Computed values

Cl substituting for Si at the (113) twin boundary in C54 TiSi2, 1.4 solute atoms per nm², with a the shortest axis and c the longest by DFT (r2SCAN) -> shortest chlorine-titanium distance 2.53 angstrom, shortest chlorine-silicon distance 2.72 angstrom, q_Bader(Cl solute) -0.77 e, increase in normal expansion over the pure, solute-free grain boundary 0.05 angstrom
the gas-phase reaction YCp3(OMe2) → YCp3 + Me2O by ωB97M(2)//PBE0-D3(BJ) (remark: not checked against measurements) -> bond dissociation enthalpy at 298 K 52.4 kJ/mol
amorphous In2O3 (a-In2O3), O atom (bonded to 4 In; 3.68 Å from the defect) at an O vacancy holding one H (charge +1; as H on metal; the missing O was bonded to 3 In; nearest metals In at 2.2 Å, In at 2.2 Å, In at 2.3 Å, In at 3.8 Å and In at 3.8 Å) by DFT (r2SCAN) (remark: not checked against measurements; a learned potential made the glass; without the cell's charged background, about 0.2 eV higher per unit of positive charge; with the core hole its sign may differ) -> initial-state O 1s core-level shift (CLS) from the mean O binding energy in the defect-free film -0.02 eV, initial-state O 1s core-level binding energy shift relative to the same atom in the defect-free structure 0.12 eV
bare amorphous InGaZnO4, C atom (in C2H5Zn; bonded to 2 H, C and Zn) of reacted ZnEt2 (split into C2H5Zn (on O) and C2H5 (on In)), coverage 0.86 per nm² by PBEsol ΔSCF on r2SCAN+rVV10 geometries (remark: its lab check passed, but had no case like this; one small patch, and a learned potential made the glass; other products may be lower) -> C 1s XPS peak position on a binding-energy scale zeroed at the adsorbate-free surface's vacuum level and calibrated with one measured line 288.94 eV
bare NiAl (110) substrate, N atom (bonded to N and O, and to Ni of the surface) of intact adsorbed N2O, coverage 1.08 per nm² by PBEsol ΔSCF on r2SCAN+rVV10 geometries (remark: its lab check passed, but had no case like this; at best metastable, as a reacted form is lower) -> nitrogen 1s electron binding energy below the Fermi level after calibration against a single experimental peak 399.70 eV
V_O point defect at the 180° DW on (010) in o-HfO2 (Pca2_1), with the tetragonal pattern reversed and the polar layers in register, which is locally Pbca, charge +2, defect at (0.25, 0.75, 0.25) of the non-polar parent's cell, 3-fold O site, one defect per 106 Å² of wall, wall moving with oxygen crossing the cation plane by HSE06 on r2SCAN+rVV10 geometries (remark: not checked against measurements) -> clean-wall barrier for an equal wall area 1.720 eV
wurtzite AlN with Zr on 6.25% of the cation sites and compensating vacancies on 2.08% of the cation sites, (0001) film at 0% biaxial strain, one quasi-random Al44Zr3N48 cell, single domain by r2SCAN+rVV10 (remark: not checked against measurements) -> stiffness tensor element c11 369 GPa, stiffness tensor element c12 143 GPa, stiffness tensor element c13 112 GPa, stiffness tensor element c33 319 GPa, stiffness tensor element c44 114 GPa
Al0.67Sc0.33N (wurtzite), Gd content 8.33% of cation sites, stress-free, one quasi-random Al28Sc16Gd4N48 cell, uniform polarization reversal through the layered hexagonal structure by DFT (PBEsol) -> P_s along c (ΔP/2) 100.3 μC/cm²